DFT results

HSE06 hybrid DFT run on LiCaCoH₆ [F-43m, cubic], biaxial ε∥ = -2%, (110) plane finished: calculated band gap = 4.38 eV
r²SCAN+rVV10 run on TaWSe₂Te₂ [P3m1, trigonal], +1% biaxial (0001) strain at constant perpendicular cell length finished: calculated band gap = 0.00 eV
HSE06 hybrid DFT run on Cr₃Al [Fm-3m, cubic] (remark: doubtful) finished: calculated band gap = 0.00 eV
DFT (PBEsol) run on orthorhombic magnesium germanium nitride finished: E_form = -0.67 eV per atom
HSE06 hybrid DFT run on InB5P3Sb3 [P3m1] finished: E_form = 0.07 eV per atom
DFT-LDA run on Mo₂GaC MAX phase (remark: doubtful: it includes the strain energy of another functional's geometry) finished: energy relative to the R3m phase = -2.08 meV/atom
r2SCAN meta-GGA run on CdZn₃Se₃Te [R3m, rhombohedral] (remark: without LO-TO splitting) finished: highest-frequency Γ mode without LO–TO splitting = 197 cm-1
DFT (PBEsol) run on Cu₂CdSiSe₃Te [Cm, monoclinic] finished: bulk modulus B = 66 GPa